{"formula": "CSi3", "sg": "P3m1", "case": "substitutional boron on the silicon site (BSi) (site 6 of 6), 1/24 substitution", "xc": "GFN1-xTB (tight binding)", "remark": "doubtful: the average over energy may be far from the value at the Fermi level itself, and can even change the other way", "density of states within about 0.4 eV of the Fermi level [states/eV per atom]": 0.095}